Computed values

With r2SCAN meta-GGA, we obtain for rhombohedral Sc<sub>4</sub>Ru<sub>2</sub>ZnGa in R-3m an a-axis length of 4.607 Å and a c of 22.58 Å. With HSE06 hybrid DFT, we obtain for a neutral N interstitial in Mg3Pt12Ag in P4/mmm (32-atom cell) an average DOS within approximately ±0.4 eV of the Fermi level of 0.575 states/eV per atom. With DFT-LDA, we obtain for Ti5Cu3 in P4/mmm an average DOS within approximately ±0.4 eV of the Fermi level of 0.967 states/eV per atom. With r2SCAN+rVV10, we obtain for the (0001) facet of hexagonal IrAl<sub>3</sub> in P6<sub>3</sub>/mmc (7.7 Å film) an average DOS within approximately ±0.2 eV of the Fermi level of 0.611 states/eV per atom. With HISS, we obtain for the (001) facet of tetragonal Ba<sub>4</sub>In<sub>2</sub>O in I4<sub>1</sub>/amd (7.6 Å film) a vacuum work function of 2.52 eV. Calculations on the (001) surface of Zr4CuSe4S4 in F-43m (15.6 Å film) with HSEsol (remark: doubtful: it includes the strain energy of another functional's geometry) yield a surface formation energy of 0.50 J m⁻². Calculations on neutral v<sub>Ga</sub> (site 2 of 4) in monoclinic Ga<sub>4</sub>Al<sub>4</sub>As<sub>7</sub>Sb in Cm (32-atom cell) with r2SCAN meta-GGA yield an average outward movement of the atoms coordinating the defect site of -0.491 Å and a maximum host-atom displacement of 1.988 Å. With DFT (PBEsol), we obtain for In<sub>Al</sub> (site 2 of 3) in tetragonal TaIr<sub>4</sub>Al<sub>5</sub> in P4/mmm (1 in 20) an average DOS within approximately ±0.4 eV of the Fermi level of 0.278 states/eV per atom. Calculations on neutral v<sub>Cr</sub> (6-fold site) in triclinic Cr<sub>3</sub>AgO<sub>8</sub> in P-1 (36-atom cell) with HSE12 yield a theoretical largest energy gap near the Fermi level of 1.448 eV, a theoretical energy gap between occupied and unoccupied states of 1.330 eV, a total magnetization of the cell of 3 μ_B and a maximum local spin moment of 2.468 μ_B. With BEEF-vdW, we obtain for a substitutional vanadium impurity at the Cd site (next to 4 Te) in monoclinic Cd<sub>3</sub>Hg<sub>2</sub>Se<sub>2</sub>Te<sub>3</sub> in Cm (1 in 9) (remark: doubtful: the moment doesn't fit the electron count, so bands are partly filled on this k-mesh) a theoretical energy gap between occupied and unoccupied states of 0.000 eV. With PBEsol+SOC, we obtain for GdZnAsO in P4/nmm a maximum local spin moment of 6.720 μ_B and a magnitude of the largest atomic orbital magnetic moment of 0.028 μ_B. Calculations on Sb<sub>P</sub> (next to 3 Hf, 1 Sc and 2 Y) in monoclinic YScHf<sub>2</sub>P<sub>4</sub> in P2/m (1 in 16) with TM (remark: doubtful: it includes the strain energy of another functional's geometry) yield a substitutional energy of 2.05 eV.